Computed values

Calculations on C₅H₅FBrN (P2₁/m) (under 6 GPa) with HSE06+D3 yield a calculated min. direct gap of 3.262 eV and a directionally averaged hole effective mass (harmonic mean) of 1.546 m₀.